{"compound": "Ca₃PbF₈", "space_group": "Pm3̄m, cubic", "system": "sulfur substitutional on fluorine, on 1 of 16 sublattice sites", "method": "PBE", "ΔE_sub [eV]": 6.16}
{"compound": "Zr₃Ge₃N₈", "space_group": "R3, rhombohedral", "system": "carbon substitutional on nitrogen (next to 3 Ge), on 1 of 16 sublattice sites", "method": "SevenNet-0 (machine-learned potential)", "ΔE_sub [eV]": 1.58}
{"compound": "WRuSi", "space_group": "P31m", "system": "Ge substituting for Si (3-fold site), 1 in 9", "method": "r2SCAN", "ΔE_sub [eV]": 1.17}
{"compound": "HfZrTiN3", "space_group": "P3m1", "system": "O substituting for N (next to 3 Hf and 3 Ti), 1 in 12", "method": "SevenNet-0 (machine-learned potential)", "ΔE_sub [eV]": -1.28}
{"compound": "AgAu₇", "space_group": "Fm3̄m, cubic", "system": "palladium substitutional on gold (next to 2 Ag and 10 Au), on 1 of 28 sublattice sites", "method": "r2SCAN", "ΔE_sub [eV]": -0.33}
{"compound": "Al₇P₂As₅", "space_group": "R3m, rhombohedral", "system": "tin substitutional on arsenic (site 4 of 5), on 1 of 15 sublattice sites", "method": "PBE+D3(BJ)", "remark": "doubtful: it includes the strain energy of another functional's geometry", "ΔE_sub [eV]": 2.46}
{"compound": "pyrite cobalt disulfide", "system": "chlorine substitutional on sulfur, on 1 of 16 sublattice sites", "method": "MACE-MPA-0 (machine-learned potential)", "ΔE_sub [eV]": 0.18}
{"compound": "GaBSb₂", "space_group": "R3m, rhombohedral", "system": "silicon substitutional on antimony (next to 3 B and 1 Ga), on 1 of 14 sublattice sites", "method": "r2SCAN", "remark": "doubtful: it includes the strain energy of another functional's geometry", "ΔE_sub [eV]": 0.16}
{"compound": "In3Al2NAs4", "space_group": "Cm", "system": "Pb substituting for Al (site 2 of 2), 1 in 6", "method": "LDA", "remark": "doubtful: it includes the strain energy of another functional's geometry", "ΔE_sub [eV]": 1.83}
{"compound": "HfZrC", "space_group": "Pmn2₁, orthorhombic", "system": "titanium substitutional on hafnium, on 1 of 8 sublattice sites", "method": "PET-OMat-S (machine-learned potential)", "ΔE_sub [eV]": 0.22}
{"compound": "Ba₂ZnTeO₆", "space_group": "I4/mmm, tetragonal", "system": "rubidium substitutional on barium, on 1 of 6 sublattice sites", "method": "PBEsol", "ΔE_sub [eV]": 4.74}
{"compound": "Ga₅AlAs₆", "space_group": "P3m1, trigonal", "system": "silicon substitutional on gallium (site 3 of 5), on 1 of 15 sublattice sites", "method": "PBEsol", "ΔE_sub [eV]": 1.19}
{"compound": "CSi₃", "space_group": "P3m1, trigonal", "system": "arsenic substitutional on silicon (next to 1 C), on 1 of 27 sublattice sites", "method": "LDA", "remark": "doubtful: it includes the strain energy of another functional's geometry", "ΔE_sub [eV]": 0.94}
{"compound": "VZn₃", "space_group": "Pm3̄m, cubic", "system": "indium substitutional on zinc, on 1 of 24 sublattice sites", "method": "PBE", "ΔE_sub [eV]": 0.44}
{"compound": "W2Mo2SSe7", "space_group": "Cm", "system": "I substituting for Se (site 7 of 7), 1 in 14", "method": "r²SCAN+rVV10", "remark": "doubtful: it includes the strain energy of another functional's geometry", "ΔE_sub [eV]": 1.66}
{"compound": "ordered Ta₀.₇₅Nb₀.₂₅S₂", "system": "arsenic substitutional on sulfur (next to 1 Nb and 2 Ta) in a sheet, on 1 of 24 sublattice sites", "method": "r2SCAN", "ΔE_sub [eV]": 2.28}
{"compound": "B2 ScAg", "space_group": "Pm3̄m, cubic", "system": "zirconium substitutional on scandium, on 1 of 16 sublattice sites", "method": "PBE", "ΔE_sub [eV]": 0.76}
{"compound": "SnGeSiN₄", "space_group": "Pm, monoclinic", "system": "aluminum substitutional on tin (site 1 of 2), on 1 of 4 sublattice sites", "method": "PET-OMat-S+D3(BJ) (machine-learned potential)", "ΔE_sub [eV]": -2.90}
{"compound": "Hf3W3Al2C4", "space_group": "P3m1", "system": "Y substituting for Hf (site 2 of 3), 1 in 12", "method": "PBEsol", "remark": "doubtful: the cells may differ in a second way, such as a distortion that only some of them made, so their differences needn't come from the stated change", "ΔE_sub [eV]": 0.94}
{"compound": "LaTiNO₂", "space_group": "I2₁2₁2₁, orthorhombic", "system": "zirconium substitutional on lanthanum, on 1 of 6 sublattice sites", "method": "PBEsol", "ΔE_sub [eV]": 1.58}
{"compound": "α-lead orthovanadate", "system": "indium substitutional on lead (8-fold site), on 1 of 6 sublattice sites", "method": "PBEsol", "ΔE_sub [eV]": 1.19}
{"compound": "Ti₃W₃Al₂C₄", "space_group": "P3̄m1, trigonal", "system": "niobium substitutional on titanium (3-fold site), on 1 of 12 sublattice sites", "method": "PET-OMAD-S (machine-learned potential)", "ΔE_sub [eV]": 0.79}
{"compound": "Ta₃Mo₂C₅", "space_group": "C2/m, monoclinic", "system": "niobium substitutional on tantalum (site 1 of 2), on 1 of 9 sublattice sites", "method": "PBE", "remark": "doubtful: it includes the strain energy of another functional's geometry", "ΔE_sub [eV]": 0.01}
{"compound": "InAl₂N₃", "space_group": "Cm, monoclinic", "system": "sulfur substitutional on nitrogen (site 2 of 6), on 1 of 18 sublattice sites", "method": "r²SCAN+D3(BJ)", "remark": "doubtful: it includes the strain energy of another functional's geometry", "ΔE_sub [eV]": 3.17}
{"compound": "PbSiC2", "space_group": "P-4m2", "system": "In substituting for Si, 1 in 8", "method": "PBE", "ΔE_sub [eV]": 2.23}
{"compound": "Sn2S3Te", "space_group": "P3m1", "system": "Cl substituting for S (site 2 of 3), 1 in 12", "method": "optB88-vdW", "ΔE_sub [eV]": -0.54}
{"compound": "HfMoAs4", "space_group": "Cm", "system": "Zn substituting for As (next to 3 As, 2 Hf and 3 Mo), 1 in 24", "method": "PBEsol", "ΔE_sub [eV]": 1.14}
{"compound": "MgAl2S2Se2", "space_group": "R-3m", "system": "In substituting for Mg, under -2.4% of biaxial strain in the (0001) plane (on the ordered crystal's own axes), 1 in 4", "method": "SevenNet-0 (machine-learned potential)", "remark": "doubtful: it includes the strain energy of another functional's geometry", "ΔE_sub [eV]": 1.86}
{"compound": "LaSbO4", "space_group": "Pbcn", "system": "Ta substituting for Sb, 1 in 8", "method": "MACE-MPA-0 (machine-learned potential)", "ΔE_sub [eV]": -5.12}
{"compound": "Sn₂Si", "space_group": "Imma, orthorhombic", "system": "arsenic substitutional on tin (next to 4 Sn), on 1 of 20 sublattice sites", "method": "MS2", "remark": "doubtful: it includes the strain energy of another functional's geometry", "ΔE_sub [eV]": 0.18}
{"compound": "Hf₅GaSn₃", "space_group": "P6₃/mcm, hexagonal", "system": "titanium substitutional on hafnium (8-fold site), on 1 of 20 sublattice sites", "method": "PBE", "remark": "doubtful: it includes the strain energy of another functional's geometry", "ΔE_sub [eV]": 0.03}
{"compound": "WHfSTe₃", "space_group": "P3m1, trigonal", "system": "tantalum substitutional on hafnium, on 1 of 4 sublattice sites", "method": "rev-vdW-DF2", "ΔE_sub [eV]": 1.18}